DFT results

At the r²SCAN level, Ba2RhZn6 (space group P-3m1) shows a principal component of the electric field gradient at the barium site of 1.35 ×10²¹ V/m², an EFG asymmetry parameter η at the Ba site of 0.00, a size of the Ba NMR quadrupolar coupling C_Q of 7.69 MHz, a Ba NQR frequency ν_NQR (highest line) of 3.85 MHz, a principal component of the electric field gradient at the rhodium site of -0.38 ×10²¹ V/m² and an EFG asymmetry parameter η at the Rh site of 0.00.
According to r²SCAN, rhombohedral Y4Pt2Ag (space group #166) has an imaginary dielectric function ε_2 (interband only) at 3 eV of 4.1 and an imaginary dielectric function ε_2 (interband only) at 5 eV of 9.6.